Computed values

Crystal & Space group & System & Functional & Remark & Result \\
\hline
monoclinic zirconium(IV) oxide & - & point defect $\mathrm{Bi_{Zr}}$, charge 0, spin 1/2, about C1 symmetry, nucleus: Zr with 7 O at 2.05 to 2.28 Å, 3.95 Å from the atom with the most spin & r2SCAN on HSE06 geometries & this charge is never the stable one & e²qQ/h (⁹¹Zr) -23.3 MHz; N↑ − N↓ in the atom's Voronoi cell 0.007 electrons \\
hafnium zirconate & Pc & $\mathrm{La_{Hf}}$–$\mathrm{Y_{Hf}}$ center, polar orthorhombic phase, Hf and Zr in alternate (001) planes, charge -1, spin 1/2, about C1 symmetry, nucleus: Zr with 7 O at 2.04 to 2.30 Å, 4.04 Å from the atom with the most spin & HSE06 & this charge is never the stable one & e²qQ/h (⁹¹Zr) 23.4 MHz; quadrupolar asymmetry parameter η$_Q$ 0.55; N↑ − N↓ in the atom's Voronoi cell 0.008 electrons; atomic s spin population ρ$_s$ (PAW sphere) 0.002 electrons; N$_p$↑ − N$_p$↓ in the atom's PAW sphere 0.003 electrons; d contribution to the site's PAW-sphere spin magnetisation 0.002 electrons \\
hafnium(IV) oxide & Pca2$_1$ & $\mathrm{Zr_{Hf}}$–$\mathrm{Zr_{Hf}}$ center, charge -1, spin 1/2, about C1 symmetry, nucleus: Zr with 7 O at 2.08 to 2.27 Å, part of the defect and with the most spin & DD-PBE0 on HSE06 geometries & not checked against measurements; the electron may be partly the host's own & e²qQ/h (⁹¹Zr) 26.6 MHz \\